With DFT-r2SCAN, we obtain for P in an interstitial position (P$_\text{i}$) in Rh (Fm-3m) (most stable site, P next to 6 Rh) a nearest P–Rh separation of 2.16 Å and a separation of the phosphorus atom from the closest ideal P-neighboring rhodium lattice site of 1.90 Å.